Computed values

Task: estimate the HSE06 on r²SCAN geometries result for an In atom (bonded to 5 O; 2.94 Å from the defect) at interstitial H (charge -1; as a hydroxyl; nearest metals In at 2.4 Å, In at 2.5 Å, In at 2.7 Å, In at 2.9 Å and In at 2.9 Å) in In2O3 in the amorphous phase (remark: such values missed their lab check, which had only other elements; a learned potential made the glass; it may ionize in a larger cell; metals trap two of the electrons, and in HSE06 such forms are almost never as stable as charge +1; includes a lasting rearrangement of the glass).
Answer: QCC C_Q for In-115 281 MHz